Computed values

With DFT (r2SCAN), we obtain for hexagonal Au2MnZr (P63/mmc, No. 194) a cell volume per atom of 18.9 Å³/atom.

Calculations on BeSc3C2F3 (P63mc) with DFT (r2SCAN) yield a cell volume per atom of 11.6 Å³/atom.

With DFT (r2SCAN), we obtain for Cr5Te8 (P-3m1) a cell volume per atom of 26.0 Å³/atom.

Calculations on Mo4Co4Si7 (I4/mmm) with DFT (r2SCAN) yield a cell volume per atom of 12.2 Å³/atom.

Calculations on trigonal LaF (P321, No. 150) with DFT (r2SCAN) yield a cell volume per atom of 21.7 Å³/atom.

With DFT (r2SCAN), we obtain for orthorhombic Rh2CoSr7 (Cmc21, No. 36) a cell volume per atom of 35.4 Å³/atom.

Calculations on Mg3ZnO4 (Cm) with DFT (r2SCAN) yield a cell volume per atom of 11.8 Å³/atom.

Calculations on triclinic Co2BPSe6 (P1, No. 1) with r2SCAN+rVV10 yield a cell volume per atom of 18.0 Å³/atom.